Simulation summary

Task: estimate the DFT-r2SCAN result for MgNi2Pd8 (P-1).
Answer: electrons per atom (filled shells, Ni 3d) 8.6, band centre from the Fermi level (filled shells, Ni 3d) -2.23 eV, electrons per atom (filled shells, Pd 4d) 9.4 and band centre from the Fermi level (filled shells, Pd 4d) -2.67 eV

Task: estimate the r²SCAN+rVV10 result for La$_{5}$AsS$_{5}$ (C2/m).
Answer: elastic constant (C44) 20.1 GPa, elastic constant (C55) 47.2 GPa, elastic constant (C66) 22.2 GPa, elastic constant (C15) -15.7 GPa, elastic constant (C25) 1.7 GPa and elastic constant (C35) 20.9 GPa

Task: estimate the DFT-r2SCAN result for Y$_{2}$LaS$_{4}$ (Cmcm).
Answer: nearest neighbours (Y–S) 2.69 Å and nearest neighbours (La–S) 2.89 Å

Q: What does DFT-r2SCAN give for ZnCaGe (P$\bar{6}$m2)?
A: The permittivity at 633 nm (ε1) is 20 and the permittivity at 633 nm (ε2) is 20.

Task: estimate the r²SCAN+rVV10 result for CaSr$_{2}$BaCl$_{8}$ (Pmmm).
Answer: nearest neighbours (Ca–Cl) 2.89 Å, nearest neighbours (Sr–Cl) 2.98 Å and nearest neighbours (Ba–Cl) 3.09 Å

Q: What does DFT-r2SCAN give for TiNb3Mn4 (P4/mmm)?
A: The plasma frequency is 5.06 eV, the rms Fermi velocity is 5.73 ×10⁵ m/s, the resistivity times mean free path is 12.2 ×10⁻¹⁶ Ω m², the lowest plasma frequency is 4.74 eV, the highest plasma frequency is 5.21 eV and the resistivity times mean free path along best axis is 11.7 ×10⁻¹⁶ Ω m².

Q: What does r²SCAN+rVV10 give for C$_{8}$H$_{24}$N$_{4}$O$_{20}$P$_{4}$ (P$\bar{1}$)?
A: The energy above hull is 91 meV/atom, the cohesive energy is 4.55 eV/atom and the density is 1.90 g/cm³.

Task: estimate the DFT-r2SCAN result for CaAl2Si2O8 (P21).
Answer: hole mass (at 10° from [101]) 4.7 m_e, hole mass (along b) 5.8 m_e and hole mass (at 21° from a) 6.9 m_e

Q: What does DFT-r2SCAN give for AlScGe (Cmcm)?
A: The electrons per atom (filled shells, Ge 4p) is 3.2 and the band centre from the Fermi level (filled shells, Ge 4p) is -3.24 eV.

Q: What does DFT-r2SCAN give for FeMn$_{3}$Zr$_{2}$ (C2)?
A: The formation energy is -0.10 eV per atom.

Q: What does DFT-r2SCAN give for CrGaPt$_{2}$O$_{8}$ (Cmmm)?
A: The mean Bader charge (Pt) is 1.82 e, the mean Bader charge (Ga) is 2.05 e, the mean Bader charge (Cr) is 2.09 e and the mean Bader charge (O) is -0.97 e.

Q: What does DFT-r2SCAN give for ZrNbW14 (Cmmm)?
A: The mean Bader basin volume (Zr) is 12.4 Å³, the mean Bader basin volume (Nb) is 13.9 Å³ and the mean Bader basin volume (W) is 16.7 Å³.

Task: estimate the DFT-r2SCAN result for CuBaGe (P2$_{1}$3).
Answer: states at the Fermi level per eV per atom of its element (Ba 5d) 0.39, states at the Fermi level per eV per atom of its element (Cu 3d) 0.13, states at the Fermi level per eV per atom of its element (Ge 4s) 0.014 and states at the Fermi level per eV per atom of its element (Ge 4p) 0.59

Task: estimate the DFT-r2SCAN result for AlCoCe (C2/m).
Answer: mean Bader charge (Ce) 1.00 e, mean Bader charge (Co) -1.52 e and mean Bader charge (Al) 0.52 e

Task: estimate the DFT-r2SCAN result for YScCo2Ge2 (P-3m1).
Answer: resistivity times mean free path along worst axis 29.3 ×10⁻¹⁶ Ω m² and spin polarisation of current 32 %

Q: What does DFT-r2SCAN give for Sr$_{3}$Si$_{2}$P$_{4}$ (C2/c)?
A: The r2SCAN gap without the coupling is 1.19 eV.